DFT results

Q: What does G0W0@r²SCAN (with r²SCAN's spin-orbit coupling added) give for pyrochlore Y2Hf2O7 (space group Fd-3m)?
A: The computed minimum direct gap minus fundamental gap from G0W0 with spin-orbit coupling is 0.00 eV.

Task: estimate the r2SCAN result for orthorhombic CrWTa5C5 (space group Cmmm).
Answer: total magnetic moment per atom 0.0 μ_B/atom